Computed values

crystal, space group, system, method, remark, result
OsBC, P-6m2, -, PET-OMat-S (machine-learned potential), -, lowest q = 0 optical phonon frequency ν_opt (minus sign if imaginary) -241.2 cm⁻¹
CsW2S6, Fd-3m, -, PET-OMAD-S (machine-learned potential), -, lowest q = 0 optical phonon frequency ν_opt (minus sign if imaginary) -155.9 cm⁻¹
δ′-NbN, "P6_3/mmc, #194", -, PBEsol, -, lowest q = 0 optical phonon frequency ν_opt (minus sign if imaginary) 178.2 cm⁻¹
CoMoSi4, Cmmm, -, PET-OMat-S (machine-learned potential), -, lowest q = 0 optical phonon frequency ν_opt (minus sign if imaginary) -160.7 cm⁻¹
B20 CoSi, "P2_13, #198", -, PET-OMAD-S (machine-learned potential), -, lowest q = 0 optical phonon frequency ν_opt (minus sign if imaginary) 186.4 cm⁻¹
GaIn3Se3S, "P3m1, #156", -, PET-MAD-S 1.6+D3(BJ) (machine-learned potential), -, lowest q = 0 optical phonon frequency ν_opt (minus sign if imaginary) 19.60 cm⁻¹
MgI2, -, "sheet, +0.8% uniaxial strain in its plane, at right angles to a shortest lattice vector", MACE-MPA-0 (machine-learned potential), -, lowest q = 0 optical phonon frequency ν_opt (minus sign if imaginary) 58.30 cm⁻¹
Cs2IBr, "Fm-3m, #225", -, PBEsol, -, lowest q = 0 optical phonon frequency ν_opt (minus sign if imaginary) 52.77 cm⁻¹; mean high-frequency relative permittivity 3.317
Zr3S2Se4, "C2/m, #12", -, PBE+D3(BJ), -, lowest q = 0 optical phonon frequency ν_opt (minus sign if imaginary) 65.46 cm⁻¹
InGaAl2N4, Pm, -0.75% uniaxial strain along [100], PBEsol, -, lowest q = 0 optical phonon frequency ν_opt (minus sign if imaginary) 113.9 cm⁻¹; mean high-frequency relative permittivity 5.608; n∞ (orientational average) 2.368
TiGeO4, "Cmmm, #65", external pressure of 7.5 GPa, PBEsol, -, lowest q = 0 optical phonon frequency ν_opt (minus sign if imaginary) 119.6 cm⁻¹
PbZrCa2O6, "P4/mmm, #123", -, PBE, -, lowest q = 0 optical phonon frequency ν_opt (minus sign if imaginary) -239.3 cm⁻¹
SnSrPCl, "R3m, #160", -, PBEsol, -, lowest q = 0 optical phonon frequency ν_opt (minus sign if imaginary) 78.80 cm⁻¹
SnSi4Ge5, I-4m2, -, r2SCAN, -, lowest q = 0 optical phonon frequency ν_opt (minus sign if imaginary) 58.98 cm⁻¹
Pb3Ca, "Pm-3m, #221", -, r2SCAN, -, lowest q = 0 optical phonon frequency ν_opt (minus sign if imaginary) 10.92 cm⁻¹
Ag2S, "Cmcm, #63", -1.5% (001) biaxial strain, PBEsol, -, lowest q = 0 optical phonon frequency ν_opt (minus sign if imaginary) 28.22 cm⁻¹
LaGa2, P6/mmm, -0.75% biaxial strain in the (0001) plane, PET-OMat-S (machine-learned potential), -, lowest q = 0 optical phonon frequency ν_opt (minus sign if imaginary) 52.82 cm⁻¹
AlIn2GaAs4, P-42m, +1.6% uniaxial strain along [001], PBEsol, -, lowest q = 0 optical phonon frequency ν_opt (minus sign if imaginary) 49.01 cm⁻¹
MoWS2Se2, "P-6m2, #187", -, rev-vdW-DF2, -, lowest q = 0 optical phonon frequency ν_opt (minus sign if imaginary) 25.46 cm⁻¹
AlBNAs, "R3m, #160", -, PET-MAD-S 1.6 (machine-learned potential), -, lowest q = 0 optical phonon frequency ν_opt (minus sign if imaginary) 70.24 cm⁻¹
MoWSe4, "P-6m2, #187", +1% (0001) biaxial strain, GFN1-xTB (tight binding), doubtful: it relaxed to a cell whose proportions differ from the given one's by over 8%, lowest q = 0 optical phonon frequency ν_opt (minus sign if imaginary) 19.08 cm⁻¹
hexagonal TiB2, -, -, PBE, -, lowest q = 0 optical phonon frequency ν_opt (minus sign if imaginary) 510.7 cm⁻¹
TiSiO4, Cmmm, "-2.25% biaxial strain in the (010) plane, other dimensions held", PBEsol, -, lowest q = 0 optical phonon frequency ν_opt (minus sign if imaginary) 119.6 cm⁻¹
AlN, -, in the GaN lattice, SevenNet-0 (machine-learned potential), -, lowest q = 0 optical phonon frequency ν_opt (minus sign if imaginary) 229.8 cm⁻¹